Simulation summary

| Compound | Case | Functional | Remark | Result |
|---|---|---|---|---|
| the reaction SiCH3* + H* → CH4* + Si* on Mo(110) | - | harmonic transition-state theory on RPBE//rev-vdW-DF2 | only an estimate, as no saddle converged | log10 k_fwd (s⁻¹ per site, unit coverages) at 200 °C -7.4; log10 k_fwd (s⁻¹ per site, unit coverages) at 300 °C -4.0; log10 k_fwd (s⁻¹ per site, unit coverages) at 400 °C -1.7; 300 °C reverse rate constant per site at unit coverages, log10(k/s⁻¹) 0.1 |
| bond-breaking step BH3* → BH2* + H* on fluorine-precovered ruthenium (0001), 11.8 F nm⁻² | lateral cell area: 1.02 nm² | harmonic transition-state theory on RPBE//rev-vdW-DF2 | the barrier may be too high, as the path starts above the reactants' lowest state | log10 k_fwd (s⁻¹) at 200 °C -1.0; log10 k_fwd (s⁻¹) at 300 °C 1.6; log10 k_fwd (s⁻¹) at 400 °C 3.4; 300 °C reverse rate constant per site at unit coverages, log10(k/s⁻¹) 5.0 |
| dissociation of adsorbed CHC into adsorbed C2 and H on Rh(211) | - | harmonic transition-state theory on rev-vdW-DF2 | this method missed its lab check on barriers | log10 k_fwd (s⁻¹) at 200 °C 3.4; log10 k_fwd (s⁻¹) at 300 °C 5.1; log10 k_fwd (s⁻¹) at 400 °C 6.4; 300 °C reverse rate constant per site at unit coverages, log10(k/s⁻¹) 7.2 |